DFT results

When WGaSe4 (C2/m) is calculated with HSE, the computed band gap is 0.00 eV. We ran HSE on the (100) surface of MgAg3ZnGa (P21/m, no. 11) (22.2 Å film) and found that its computed band gap is 0.00 eV. We ran GGA-PBEsol on the (11-20) surface of Rh2Co4Pt (R3m, no. 160) (3.9 Å film) and found that its computed band gap is 0.00 eV. We ran HSE06+D3(BJ) on C7NH3S (P1, no. 1) (remark: doubtful: this method may have relaxed the cell to another structure than the given one) and found that its computed band gap is 2.08 eV.